With DFT-PBE, we obtain for ordered Ca2AlTa0.5Nb0.5O6 [I4/mmm] (remark: without LO-TO splitting) a highest optical phonon frequency at Γ of 985 cm^-1. Calculations on HfTi2O6 [C2] with DFT-PBEsol (remark: without LO-TO splitting) yield a highest optical phonon frequency at Γ of 973 cm^-1. With DFT-PBE, we obtain for Ca3PSb [Pmm2] (-1.5% biaxial strain in the (010) plane) (remark: without LO-TO splitting) a highest optical phonon frequency at Γ of 267 cm^-1. With MACE-MPA-0 (machine-learned potential), we obtain for Si3CO8 [P1] (remark: without LO-TO splitting) a highest optical phonon frequency at Γ of 1174 cm^-1. With DFT-PBE, we obtain for ScMo2Cr [P2/m] (remark: without LO-TO splitting) a highest optical phonon frequency at Γ of 282 cm^-1. With DFT-PBE, we obtain for ordered Ta0.5Nb0.5 [Pm-3m] (remark: without LO-TO splitting) a highest optical phonon frequency at Γ of 189 cm^-1. Calculations on LaH2 (lanthanum dihydride) [Fm-3m] (on the lattice of LuH2) with rev-vdW-DF2 (remark: without LO-TO splitting) yield a highest optical phonon frequency at Γ of 1399 cm^-1. With PET-OMAD-S+D3(BJ) (machine-learned potential), we obtain for AgInPCl [P3m1] (+4.5% biaxial strain in the (10-10) plane, other dimensions held) (remark: without LO-TO splitting) a highest optical phonon frequency at Γ of 313 cm^-1. Calculations on ordered Cd0.5Hg0.5S0.5Te0.5 [R3m] with DFT-r2SCAN (remark: without LO-TO splitting) yield a highest optical phonon frequency at Γ of 255 cm^-1. With PET-OMAD-S (machine-learned potential), we obtain for γ-titanium monohydride [P42/mmc] (+1.5% biaxial strain in the (001) plane) (remark: without LO-TO splitting) a highest optical phonon frequency at Γ of 1441 cm^-1. With MACE-MPA-0 (machine-learned potential), we obtain for Ge6SiO8 [P63mc] (remark: without LO-TO splitting) a highest optical phonon frequency at Γ of 816 cm^-1. With AM05, we obtain for CsCl-type SiRu (+1.6% biaxial strain in the (001) plane) (remark: without LO-TO splitting) a highest optical phonon frequency at Γ of 229 cm^-1. Calculations on InGa3AlP5 [R3m] (+2.25% biaxial strain in the (0001) plane, other dimensions held) with DFT-r2SCAN (remark: without LO-TO splitting) yield a highest optical phonon frequency at Γ of 442 cm^-1. With SevenNet-l3i5 (machine-learned potential), we obtain for Ba2RuPbO6 [P4/mmm] (remark: without LO-TO splitting) a highest optical phonon frequency at Γ of 607 cm^-1. With DFT-PBE, we obtain for a two-dimensional (2D) nanosheet of MoSeTe (+4.8% biaxial strain in its plane) (remark: without LO-TO splitting) a highest optical phonon frequency at Γ of 300 cm^-1. With DFT-PBEsol, we obtain for L21 NiCo2Ge (remark: without LO-TO splitting) a highest optical phonon frequency at Γ of 270 cm^-1.